Within HISS, a neutral Sc-on-Zn antisite in Sc2HfZn6 intermetallic (#191) (cell size N_atoms = 27) is found to have a near-Fermi-level density of states (DOS, window half-width ≈ 0.4 eV) of 0.399 states/eV per atom.